DFT results

amorphous hydrogenated silicon-rich nitride (SiN:H) with 13 atomic percent hydrogen (simulation cell Si52N56H16), reaction Si-N + HCl → Si-Cl + H-N of one molecule with one Si-N bond, at one 1.73 Å bond picked as typical, with the attacked Si bonded to 1 H, 2 N and 1 Si, and the leaving N to 3 Si at angles of 108° and 127° to the bond
functional: PBE0-D3(BJ) on r2SCAN+rVV10 geometries
remark: not checked against measurements; the glass is a bond-switching model
reactant complex energy with respect to the isolated molecule and the empty glass: -0.50 eV

hydrogenated amorphous silicon carbonitride (SiCN:H) with 21% H (modelled as Si46N32C26H28), reaction Si-H + H2 → Si-H + H2 of one molecule with one Si-H bond, at one 1.46 Å bond picked as typical, with the attacked Si bonded to 1 H and 3 N, and the leaving H to 1 Si
functional: PBE0-D3(BJ) on r2SCAN+rVV10 geometries
remark: not checked against measurements; the glass is a bond-switching model; this glass's gap and easiest reactions may be those of defects
reactant complex energy with respect to the isolated molecule and the empty glass: 0.03 eV

amorphous phosphosilicate with a 1:8 phosphorus-to-silicon atom ratio (represented by Si32P4O74), reaction P-O + HBr → P-Br + H-O of one molecule with one P-O bond, attack on P in one PO4 unit, breaking a representative 1.56 Å bond to the O that bridges 1 P and 1 Si at 127°
functional: r2SCAN+rVV10
remark: not checked against measurements; the glass is a bond-switching model
reactant complex energy with respect to the isolated molecule and the empty glass: -0.22 eV

a-SiBCN (8 at.% H, Si28B24N54C8H10 supercell), reaction B-N + CH3OH → B-OCH3 + H-N of one molecule with one B-N bond, local geometry of one bond chosen for a low-lying saddle point: length 1.46 Å, target B attached to 2 N and 1 C, departing N attached to 1 B and 2 Si at 109° and 114° relative to the bond
functional: r2SCAN on r2SCAN+rVV10 geometries
remark: not checked against measurements; the glass is a bond-switching model; this glass's gap and easiest reactions may be those of defects
reactant complex energy with respect to the isolated molecule and the empty glass: -0.27 eV

hydrogenated amorphous silicon, with 10% H (modelled as H12Si108), reaction Si-H + HCl → Si-Cl + H2 of one molecule with one Si-H bond, at one 1.49 Å bond picked as typical, with the attacked Si bonded to 2 H and 2 Si, and the leaving H to 1 Si
functional: r2SCAN on r2SCAN+rVV10 geometries
remark: not checked against measurements; a learned potential made the glass; some cells of the glass have a lower form
reactant complex energy with respect to the isolated molecule and the empty glass: 1.80 eV

GeSe2 in non-crystalline form, reaction Ge-Se + H2S → Ge-SH + H-Se of one molecule with one Ge-Se bond, at one 2.39 Å bond picked as typical, with the attacked Ge bonded to 4 Se, and the leaving Se to 1 Se and 1 Ge at an angle of 102° to the bond
functional: r2SCAN+rVV10
remark: not checked against measurements; a learned potential made the glass; includes a lasting rearrangement of the glass
reactant complex energy with respect to the isolated molecule and the empty glass: 0.74 eV